DFT results

Ca4AsSbO (#107); SevenNet-0+D3(BJ) (machine-learned potential); lowest q = 0 optical phonon frequency ν_opt (minus sign if imaginary): 72.24 cm^-1
P-AuBr, free-standing 2D crystal, 4L; PBE0@PBE; theoretical band gap: 3.21 eV